At the a collision-limit estimate on CCSD(T)//PBE0-D3(BJ) level, the gas-phase reaction [ZnCl(NEt2)]2 → 2 ZnCl(NEt2) (remark: not checked against measurements) shows a log10 of an upper bound on the high-pressure rate constant in s⁻¹ (200 °C) of -1.6, a log10 of an upper bound on the high-pressure rate constant in s⁻¹ (300 °C) of 2.1 and a log10 of an upper bound on the high-pressure rate constant in s⁻¹ (400 °C) of 4.7.
At the r2SCAN meta-GGA level, an O atom (bonded to 2 Ga and 1 Zn; 3.17 Å from the defect) at an O vacancy (charge 0; the missing O was bonded to 1 In, 1 Ga and 2 Zn; nearest metals Ga at 1.7 Å, Zn at 1.7 Å, In at 2.6 Å, Zn at 2.8 Å and Ga at 3.7 Å) in amorphous InGaZnO4 generated with a cooling rate of 3 K/ps (remark: not checked against measurements; a learned potential made the glass; with the core hole its sign may differ) shows an initial-state O 1s binding-energy shift (relative to its element's mean in the defect-free film) of 0.05 eV and an initial-state O 1s binding-energy shift (relative to the same atom without the defect) of -0.09 eV.
At the HSE06-D3(BJ)//r2SCAN+rVV10 with a ωB97M-V cluster correction level, the etch step (*N)2(*NH)SiF + CH3F(g) → (*N)2SiF2 + *NH(CH3) (CH3F breaking the Si-N back bond (to *NH)) on F/NH-terminated β-Si3N4(0001) (6.0 F/nm², 6.0 NH/nm²) (1.50 nm² surface cell) (remark: r2SCAN+rVV10 missed its lab check on barriers; a lower path may exist) shows an activation barrier (from the adsorbed state) of 3.97 eV, a transition-state energy (relative to the separated reactants) of 3.65 eV, a reverse barrier (from an intermediate) of 2.51 eV and an overall barrier (largest rise from any state to a later one) of 3.97 eV.
At the r2SCAN meta-GGA level, an O atom (bonded to 2 Ga and 2 Zn; 3.54 Å from the defect) at interstitial H (charge +1; as a hydroxyl; nearest metals Ga at 2.4 Å, Ga at 2.5 Å, Ga at 2.5 Å, Zn at 2.6 Å and Zn at 2.7 Å) in amorphous gallium zinc oxide with an atomic Ga:Zn ratio of 1:1 (remark: such values missed their lab check; a learned potential made the glass) shows a quadrupole coupling C_Q of ¹⁷O of -3.17 MHz and a field-gradient asymmetry η of 0.66.